Formula  System  Method  Remark  Result
amorphous mixed oxide of indium, gallium and zinc in the atomic proportions 1:3:6  O atom (of a hydroxyl; neighbours Zn at 1.97 Å (which has 4 O), Zn at 2.07 Å (4 O), In at 2.34 Å (6 O); H at 0.993 Å; 0.99 Å from the defect) at interstitial H (charge +1; as a hydroxyl; nearest metals Zn at 2.3 Å, Zn at 2.4 Å, Zn at 2.5 Å, Zn at 2.6 Å and In at 2.8 Å), broadened by 1 eV, energy scale aligned to the experimental peak of ZnO  LAK with a full core hole on r2SCAN geometries  not checked against measurements; a learned potential made the glass; includes a lasting rearrangement of the glass  O K-edge XANES peak height (absolute cross section, peak 1 of 3) 1.22 Mb; oxygen K-edge photoabsorption cross section at peak 2 of 3 0.46 Mb; photoabsorption cross-section σ at the 3rd of 3 O K-edge peaks 0.40 Mb
a-GaZnO (Ga:Zn = 1:1)  O atom (of a hydroxyl; neighbours Ga at 1.90 Å (which has 4 O), Zn at 2.14 Å (4 O), Zn at 2.33 Å (4 O); H at 0.989 Å; 0.99 Å from the defect) at interstitial H (charge +1; as a hydroxyl; nearest metals Ga at 2.4 Å, Ga at 2.6 Å, Zn at 2.6 Å, Zn at 2.6 Å and Zn at 2.6 Å), broadened by 1 eV, energy scale aligned to the experimental peak of ZnO  r2SCAN with a full core hole  not checked against measurements; a learned potential made the glass; includes a lasting rearrangement of the glass  O K-edge XANES peak height (absolute cross section, peak 1 of 2) 0.85 Mb; oxygen K-edge photoabsorption cross section at peak 2 of 2 1.48 Mb
a-InGaO (In:Ga = 1:1)  O atom (neighbours In at 2.13 Å (which has 6 O), In at 2.14 Å (5 O), In at 2.16 Å (6 O)), defect-free, melt-quenched sample 5, broadened by 1 eV, energy scale aligned to the experimental peak of ZnO  LAK with a full core hole on r2SCAN geometries  not checked against measurements; a learned potential made the glass  O K-edge XANES peak height (absolute cross section, peak 1 of 3) 1.16 Mb; oxygen K-edge photoabsorption cross section at peak 2 of 3 0.81 Mb; photoabsorption cross-section σ at the 3rd of 3 O K-edge peaks 0.66 Mb
amorphous mixed oxide of indium, gallium and zinc in the atomic proportions 1:1:2  O atom (neighbours Ga at 1.85 Å (which has 5 O), In at 2.10 Å (5 O), In at 2.15 Å (6 O), Zn at 2.38 Å (5 O)), defect-free, melt-quenched sample 5, broadened by 1 eV, energy scale aligned to the experimental peak of ZnO  LAK with a full core hole on r2SCAN geometries  not checked against measurements; a learned potential made the glass  O K-edge XANES peak height (absolute cross section, peak 1 of 3) 0.87 Mb; oxygen K-edge photoabsorption cross section at peak 2 of 3 1.15 Mb; photoabsorption cross-section σ at the 3rd of 3 O K-edge peaks 0.73 Mb
amorphous mixed oxide of indium, gallium and zinc in the atomic proportions 4:1:1  O atom (of a hydroxyl; neighbours In at 2.20 Å (which has 6 O), In at 2.21 Å (6 O), In at 2.38 Å (5 O); H at 0.967 Å; 0.97 Å from the defect) at interstitial H (charge +1; as a hydroxyl; nearest metals In at 2.6 Å, In at 2.7 Å, In at 2.7 Å, In at 3.0 Å and In at 3.1 Å), broadened by 1 eV, energy scale aligned to the experimental peak of ZnO  r2SCAN with half a core hole  not checked against measurements; a learned potential made the glass  O K-edge XANES peak height (absolute cross section, peak 1 of 2) 1.18 Mb; oxygen K-edge photoabsorption cross section at peak 2 of 2 1.10 Mb
low-density amorphous InGaZnO$_{4}$ (5.53 g/cm³)  O atom (neighbours Zn at 1.96 Å (which has 4 O), Zn at 1.98 Å (4 O), In at 2.06 Å (5 O)), defect-free, melt-quenched sample 5, broadened by 1 eV, energy scale aligned to the experimental peak of ZnO  LAK with a full core hole on r2SCAN geometries  not checked against measurements; a learned potential made the glass  O K-edge XANES peak height (absolute cross section, peak 1 of 2) 0.78 Mb; oxygen K-edge photoabsorption cross section at peak 2 of 2 0.61 Mb
a-InZnO (In:Zn = 2:1)  O atom (of a hydroxyl; neighbours In at 2.21 Å (which has 6 O), In at 2.30 Å (5 O), In at 2.37 Å (6 O); H at 0.970 Å; 0.97 Å from the defect) at interstitial H (charge +1; as a hydroxyl; nearest metals In at 2.6 Å, In at 2.6 Å, In at 2.9 Å, In at 3.4 Å and In at 3.5 Å), broadened by 1 eV, energy scale aligned to the experimental peak of ZnO  r2SCAN with half a core hole  not checked against measurements; a learned potential made the glass  O K-edge XANES peak height (absolute cross section, peak 1 of 4) 1.12 Mb; oxygen K-edge photoabsorption cross section at peak 2 of 4 1.04 Mb; photoabsorption cross-section σ at the 3rd of 4 O K-edge peaks 0.65 Mb; cross section at the 4th of 4 maxima in the O K-edge XANES 0.45 Mb
amorphous mixed oxide of indium, gallium and zinc in the atomic proportions 1:4:1  O atom (neighbours Ga at 1.84 Å (which has 4 O), Zn at 1.88 Å (4 O), Ga at 1.93 Å (5 O)), defect-free, melt-quenched sample 4, broadened by 1 eV, energy scale aligned to the experimental peak of ZnO  r2SCAN with a full core hole  not checked against measurements; a learned potential made the glass  O K-edge XANES peak height (absolute cross section, peak 1 of 3) 1.17 Mb; oxygen K-edge photoabsorption cross section at peak 2 of 3 1.05 Mb; photoabsorption cross-section σ at the 3rd of 3 O K-edge peaks 0.44 Mb
amorphous In-Ga oxide (In:Ga = 1:2)  O atom (neighbours Ga at 1.86 Å (which has 4 O), Ga at 1.87 Å (4 O), In at 2.29 Å (5 O)), defect-free, quenched sample 5, 1 eV broadening, energy scale calibrated to ZnO's measured peak  r2SCAN with a full core hole  not checked against measurements; a learned potential made the glass  O K-edge XANES peak height (absolute cross section, peak 1 of 3) 1.23 Mb; oxygen K-edge photoabsorption cross section at peak 2 of 3 0.73 Mb; photoabsorption cross-section σ at the 3rd of 3 O K-edge peaks 0.74 Mb
a-GaZnO (Ga:Zn = 1:5)  O atom (neighbours Zn at 1.89 Å (which has 4 O), Ga at 1.90 Å (5 O), Zn at 1.94 Å (4 O); 3.5 Å from the defect) at an O vacancy (charge 0; the missing O was bonded to 1 Ga and 3 Zn; nearest metals Zn at 1.6 Å, Ga at 1.6 Å, Zn at 2.4 Å, Zn at 2.4 Å and Ga at 3.2 Å), broadened by 1 eV, energy scale aligned to the experimental peak of ZnO  LAK with a full core hole on r2SCAN geometries  not checked against measurements; a learned potential made the glass  O K-edge XANES peak height (absolute cross section, peak 1 of 4) 0.86 Mb; oxygen K-edge photoabsorption cross section at peak 2 of 4 0.80 Mb; photoabsorption cross-section σ at the 3rd of 4 O K-edge peaks 0.45 Mb; cross section at the 4th of 4 maxima in the O K-edge XANES 0.42 Mb
amorphous mixed oxide of indium, gallium and zinc in the atomic proportions 2:1:2  O atom (neighbours Zn at 2.00 Å (which has 4 O), Zn at 2.08 Å (6 O), In at 2.11 Å (5 O), In at 2.16 Å (5 O); 2.46 Å from the defect) at an O vacancy (charge +2; the missing O was bonded to 2 In and 1 Zn; nearest metals In at 2.3 Å, Zn at 2.6 Å, Zn at 2.8 Å, In at 2.9 Å and Zn at 3.2 Å), broadened by 1 eV, energy scale aligned to the experimental peak of ZnO  r2SCAN with a full core hole  not checked against measurements; a learned potential made the glass  O K-edge XANES peak height (absolute cross section, peak 1 of 2) 0.94 Mb; oxygen K-edge photoabsorption cross section at peak 2 of 2 0.70 Mb
amorphous mixed oxide of indium, gallium and zinc in the atomic proportions 3:1:1  O atom (neighbours Ga at 1.92 Å (which has 5 O), In at 2.08 Å (4 O), Zn at 2.09 Å (5 O), In at 2.22 Å (6 O)), defect-free, melt-quenched sample 8, broadened by 1 eV, energy scale aligned to the experimental peak of ZnO  LAK with a full core hole on r2SCAN geometries  not checked against measurements; a learned potential made the glass  O K-edge XANES peak height (absolute cross section, peak 1 of 3) 1.17 Mb; oxygen K-edge photoabsorption cross section at peak 2 of 3 0.94 Mb; photoabsorption cross-section σ at the 3rd of 3 O K-edge peaks 0.50 Mb
a-Ga$_{2}$O$_{3}$  O atom (neighbours Ga at 1.86 Å (which has 4 O), Ga at 1.87 Å (4 O), Ga at 1.90 Å (4 O)), defect-free, melt-quenched sample 7, broadened by 1 eV, energy scale aligned to the experimental peak of ZnO  r2SCAN with half a core hole  not checked against measurements; a learned potential made the glass  O K-edge XANES peak height (absolute cross section, peak 1 of 2) 0.93 Mb; oxygen K-edge photoabsorption cross section at peak 2 of 2 1.55 Mb
amorphous mixed oxide of indium, gallium and zinc in the atomic proportions 5:1:6  O atom (of a hydroxyl; neighbours Zn at 1.98 Å (which has 4 O), Zn at 2.00 Å (4 O), In at 2.20 Å (5 O); H at 1.007 Å; 1.01 Å from the defect) at interstitial H (charge +1; as a hydroxyl; nearest metals Zn at 2.4 Å, Zn at 2.4 Å, In at 2.6 Å, Ga at 2.7 Å and In at 2.9 Å), broadened by 1 eV, energy scale aligned to the experimental peak of ZnO  LAK with a full core hole on r2SCAN geometries  not checked against measurements; a learned potential made the glass  cross-section at the top of the only O K-edge NEXAFS peak 1.59 Mb
amorphous In-Ga-Zn oxide (In:Ga:Zn = 2:1:3)  O atom (of a hydroxyl; neighbours Zn at 2.01 Å (which has 5 O), Zn at 2.01 Å (4 O), Zn at 2.02 Å (4 O); H at 0.971 Å; 0.97 Å from the defect) at interstitial H (charge +1; as a hydroxyl; nearest metals Zn at 2.2 Å, Zn at 2.4 Å, Zn at 2.4 Å, Zn at 2.5 Å and Zn at 3.2 Å), 1 eV broadening, energy scale calibrated to ZnO's measured peak  r2SCAN with a full core hole  not checked against measurements; a learned potential made the glass; includes a lasting rearrangement of the glass  O K-edge XANES peak height (absolute cross section, peak 1 of 2) 0.98 Mb; oxygen K-edge photoabsorption cross section at peak 2 of 2 1.27 Mb
a-InZnO (In:Zn = 1:2)  O atom (neighbours Zn at 1.97 Å (which has 4 O), Zn at 2.03 Å (4 O), In at 2.05 Å (4 O), Zn at 2.05 Å (4 O)), defect-free, melt-quenched sample 5, broadened by 1 eV, energy scale aligned to the experimental peak of ZnO  r2SCAN with a full core hole  not checked against measurements; a learned potential made the glass  O K-edge XANES peak height (absolute cross section, peak 1 of 2) 0.99 Mb; oxygen K-edge photoabsorption cross section at peak 2 of 2 0.81 Mb
amorphous mixed oxide of indium, gallium and zinc in the atomic proportions 3:2:1  O atom (neighbours Ga at 1.86 Å (which has 4 O), Zn at 2.10 Å (5 O), In at 2.13 Å (6 O), In at 2.44 Å (5 O)), defect-free, melt-quenched sample 2, broadened by 1 eV, energy scale aligned to the experimental peak of ZnO  r2SCAN with a full core hole  not checked against measurements; a learned potential made the glass  O K-edge XANES peak height (absolute cross section, peak 1 of 2) 1.12 Mb; oxygen K-edge photoabsorption cross section at peak 2 of 2 0.85 Mb
amorphous mixed oxide of indium, gallium and zinc in the atomic proportions 5:1:3  O atom (neighbours Ga at 1.81 Å (which has 4 O), In at 2.10 Å (5 O), In at 2.16 Å (6 O)), defect-free, melt-quenched sample 5, broadened by 1 eV, energy scale aligned to the experimental peak of ZnO  r2SCAN with a full core hole  not checked against measurements; a learned potential made the glass  O K-edge XANES peak height (absolute cross section, peak 1 of 3) 0.96 Mb; oxygen K-edge photoabsorption cross section at peak 2 of 3 0.85 Mb; photoabsorption cross-section σ at the 3rd of 3 O K-edge peaks 0.44 Mb
amorphous mixed oxide of indium, gallium and zinc in the atomic proportions 1:3:2  O atom (neighbours Ga at 1.83 Å (which has 4 O), Zn at 2.03 Å (4 O), Zn at 2.06 Å (4 O), In at 2.30 Å (6 O)), defect-free, melt-quenched sample 5, broadened by 1 eV, energy scale aligned to the experimental peak of ZnO  r2SCAN with a full core hole  not checked against measurements; a learned potential made the glass  O K-edge XANES peak height (absolute cross section, peak 1 of 3) 1.29 Mb; oxygen K-edge photoabsorption cross section at peak 2 of 3 0.54 Mb; photoabsorption cross-section σ at the 3rd of 3 O K-edge peaks 0.36 Mb
a-InGaO (In:Ga = 1:5)  O atom (neighbours Ga at 1.91 Å (which has 4 O), Ga at 2.00 Å (5 O), In at 2.18 Å (5 O), In at 2.33 Å (6 O)), defect-free, melt-quenched sample 5, broadened by 1 eV, energy scale aligned to the experimental peak of ZnO  LAK with a full core hole on r2SCAN geometries  not checked against measurements; a learned potential made the glass  O K-edge XANES peak height (absolute cross section, peak 1 of 4) 1.17 Mb; oxygen K-edge photoabsorption cross section at peak 2 of 4 0.91 Mb; photoabsorption cross-section σ at the 3rd of 4 O K-edge peaks 1.02 Mb; cross section at the 4th of 4 maxima in the O K-edge XANES 0.36 Mb
amorphous In-Ga-Zn oxide (In:Ga:Zn = 2:3:1)  O atom (neighbours Ga at 1.81 Å (which has 4 O), Ga at 1.86 Å (4 O), In at 2.12 Å (6 O); 2.06 Å from the defect) at an O vacancy (charge +2; the missing O was bonded to 1 In and 2 Ga; nearest metals Ga at 2.3 Å, Ga at 2.4 Å, In at 2.6 Å, Zn at 2.8 Å and Ga at 3.1 Å), 1 eV broadening, energy scale calibrated to ZnO's measured peak  LAK with a full core hole on r2SCAN geometries  not checked against measurements; a learned potential made the glass; includes a lasting rearrangement of the glass  O K-edge XANES peak height (absolute cross section, peak 1 of 2) 1.45 Mb; oxygen K-edge photoabsorption cross section at peak 2 of 2 0.61 Mb
amorphous In-Ga-Zn oxide (In:Ga:Zn = 2:1:1)  O atom (neighbours In at 2.08 Å (which has 5 O), In at 2.10 Å (4 O), In at 2.27 Å (4 O), In at 2.30 Å (5 O); 2.69 Å from the defect) at an O vacancy (charge 0; the missing O was bonded to 3 In and 1 Zn; nearest metals Zn at 1.5 Å, In at 2.1 Å, In at 2.1 Å, In at 2.6 Å and In at 3.5 Å), 1 eV broadening, energy scale calibrated to ZnO's measured peak  LAK with a full core hole on r2SCAN geometries  not checked against measurements; a learned potential made the glass; it may ionize in a larger cell  O K-edge XANES peak height (absolute cross section, peak 1 of 5) 0.95 Mb; oxygen K-edge photoabsorption cross section at peak 2 of 5 0.67 Mb; photoabsorption cross-section σ at the 3rd of 5 O K-edge peaks 0.41 Mb; cross section at the 4th of 5 maxima in the O K-edge XANES 0.37 Mb; cross section at the 5th of 5 maxima in the O K-edge XANES 0.40 Mb
a-InGaO (In:Ga = 2:1)  O atom (neighbours In at 2.19 Å (which has 6 O), In at 2.20 Å (5 O), In at 2.25 Å (6 O), In at 2.30 Å (6 O); 2.02 Å from the defect) at an O vacancy (charge +2; the missing O was bonded to 2 In and 2 Ga; nearest metals Ga at 2.3 Å, Ga at 2.3 Å, In at 2.4 Å, In at 2.4 Å and In at 3.6 Å), broadened by 1 eV, energy scale aligned to the experimental peak of ZnO  r2SCAN with half a core hole  not checked against measurements; a learned potential made the glass  O K-edge XANES peak height (absolute cross section, peak 1 of 2) 1.64 Mb; oxygen K-edge photoabsorption cross section at peak 2 of 2 0.87 Mb
a-InZnO (In:Zn = 1:3)  O atom (neighbours Zn at 1.94 Å (which has 4 O), Zn at 1.95 Å (4 O), Zn at 1.98 Å (4 O), Zn at 2.10 Å (4 O)), defect-free, melt-quenched sample 6, broadened by 1 eV, energy scale aligned to the experimental peak of ZnO  r2SCAN with a full core hole  not checked against measurements; a learned potential made the glass  O K-edge XANES peak height (absolute cross section, peak 1 of 2) 0.90 Mb; oxygen K-edge photoabsorption cross section at peak 2 of 2 1.07 Mb